Computed values

At the r²SCAN molecular dynamics level, the recoil ejection of Br from the surface of clean Ge(100)-p(2×2) buckled-dimer surface after addition of 1.6 HBr per nm² (single trajectory, topmost Br bonded to 1 surface Ge atom and given 3.871 eV of kinetic energy along the outward normal, 1.28 nm² supercell, T = 0 K) shows a normal component of the Br kinetic energy after 18.39 fs of 3.13 eV, a normal component of the Br kinetic energy after 38.19 fs of 2.19 eV, a normal component of the Br kinetic energy after 62.39 fs of 1.42 eV, a normal component of the Br kinetic energy after 90.99 fs of 0.89 eV and a normal component of the Br kinetic energy after 128.39 fs of 0.59 eV. According to r²SCAN molecular dynamics, the recoil ejection of Br from the surface of reconstructed m-HfO<sub>2</sub>(001) (initially bare) with 0.9 per nm² of O→2 Br substitutions (single trajectory, topmost Br bonded to 1 surface Hf atom and given 6.005 eV of kinetic energy along the outward normal, 1.06 nm² supercell, T = 0 K) (remark: the fragment may still share charge with the slab where its flight was stopped) has a normal component of the Br kinetic energy after 14.9 fs of 5.31 eV, a normal component of the Br kinetic energy after 30.66 fs of 4.21 eV, a normal component of the Br kinetic energy after 45.26 fs of 3.38 eV, a normal component of the Br kinetic energy after 63.26 fs of 2.61 eV, a normal component of the Br kinetic energy after 84.26 fs of 1.99 eV and a normal component of the Br kinetic energy after 111.26 fs of 1.49 eV.